| compound | space group | measured | theory | Reuss bulk modulus at 300 K by r2SCAN [GPa] |
|---|---|---|---|---|
| AuPd₂Mg₃H₃ | P3̄m1, trigonal | - | r2SCAN, Reuss's bound at 300 K | 81 |
| Rb₄OBr₂ | I4/mmm, tetragonal | - | r2SCAN, Reuss's bound at 300 K | 13 |
| delafossite CuLaO₂ | - | bulk modulus = 154 GPa (delafossite, rhombohedral, powder, high-pressure XRD) | r2SCAN, Reuss's bound at 300 K | 105 |
| Y3Cu3Sb4 | I-43d | - | r2SCAN, Reuss's bound at 300 K | 77.8 |